Computed values

compound  symmetry  system  method  remark  result
cubic perovskite strontium titanate  -  O-site C, substituted fraction x = 1/24  r2SCAN meta-GGA  -  total spin moment ms of the cell 2 μB
orthorhombic perovskite YGaO₃  -  Ga-site Zn, substituted fraction x = 1/8  r²SCAN+D3(BJ)  -  total spin moment ms of the cell 1 μB; maximum local spin moment 0.182 μB
Ba₂CrNbO₆ (barium chromium niobium oxide)  Fm3̄m  neutral vacancy on the Ba sublattice, 40-atom host supercell  TM  not the ground state  total spin moment ms of the cell 9.999 μB; maximum local spin moment 2.354 μB
GeClBr  Pmn2₁  Ge-site Sb, substituted fraction x = 1/8  rev-vdW-DF2  doubtful: it relaxed to a cell whose proportions differ from the given one's by over 8%  total spin moment ms of the cell 0.332 μB; maximum local spin moment 0.076 μB